{"compound": "Ca3Sn2O7", "space_group": "Cmmm, #65", "method": "r2SCAN meta-GGA", "lowest optical phonon at the zone centre (negative if imaginary) [cm⁻¹]": -158.2, "mean electronic relative permittivity": 3.817, "long-wavelength refractive index (mean over directions)": 1.954}
{"compound": "Sr3S2Te", "space_group": "P-3m1", "method": "GGA-PBEsol", "lowest optical phonon at the zone centre (negative if imaginary) [cm⁻¹]": 76.93, "mean electronic relative permittivity": 5.500, "long-wavelength refractive index (mean over directions)": 2.345}
{"compound": "PdInBi", "space_group": "P63mc", "method": "GGA-PBEsol", "lowest optical phonon at the zone centre (negative if imaginary) [cm⁻¹]": 40.71}
{"compound": "KBaV2O6", "space_group": "Fm-3m, #225", "method": "PET-OMat-S (machine-learned potential)", "lowest optical phonon at the zone centre (negative if imaginary) [cm⁻¹]": -601.7}
{"compound": "CaZnF5", "space_group": "C2/c, #15", "system": "in the unit cell of SrZnF5", "method": "GGA-PBEsol", "lowest optical phonon at the zone centre (negative if imaginary) [cm⁻¹]": 76.39}
{"compound": "Mn2NiMoO6", "space_group": "R3, #146", "method": "GGA-PBEsol", "lowest optical phonon at the zone centre (negative if imaginary) [cm⁻¹]": 102.1}
{"compound": "ordered GaP0.2As0.6Sb0.2", "space_group": "R3m, #160", "system": "+1.5% uniaxial deformation along [11-20]", "method": "r2SCAN meta-GGA", "lowest optical phonon at the zone centre (negative if imaginary) [cm⁻¹]": 40.92}
{"compound": "hcp Ag", "space_group": "P63/mmc", "method": "HSE12s", "lowest optical phonon at the zone centre (negative if imaginary) [cm⁻¹]": 68.39}